Calculated properties

We ran PBEsol on SnPb2SSe2 (P-3m1, No. 164) and found that its shear modulus (VRH average) is 31.58 GPa, its E_VRH is 79.74 GPa, its C11 is 96.07 GPa, its C12 is 28.38 GPa, its C13 is 43.48 GPa and its C33 is 80.78 GPa. We ran LDA on a thin film exposing the (11-20) face of MgCN2 (about 8 Å thick, with Ba for the outermost Mg) and found that its VBM depth below vacuum is 2.95 eV. When BeSr2P2 (1 0 0) (Cmc21, No. 36) (5.9 Å film) is calculated with HSEsol+SOC, the calculated minimum vertical band gap is 1.524 eV. When a Se substitutional on Cl in N5S5Cl (C2/c, No. 15) (1 in 4) is calculated with r2SCAN+D3(BJ), the calculated widest DOS gap near the Fermi level EF is 0.550 eV and the calculated gap between the highest occupied and lowest unoccupied levels is 0.550 eV. We ran vdW-DF-cx on MnTl2Cl6 (Fm-3m, No. 225) and found that its maximum site-projected spin moment is 2.684 Bohr magnetons. We ran HSE06 on Ti2TaSi3 (P2/m, No. 10) and found that its DOS within ~0.4 eV of EF is 0.415 states/eV per atom. When Al3In2P5 (Cm, No. 8) is calculated with RS-DDH, the calculated widest DOS gap near the Fermi level EF is 2.075 eV and the calculated gap between the highest occupied and lowest unoccupied levels is 2.075 eV. We ran SevenNet-l3i5 (machine-learned potential) on the (10-10) surface of MgPb2Se3 (P-3m1) (3.6 Å film) and found that its surface energy σ is 0.37 J m⁻².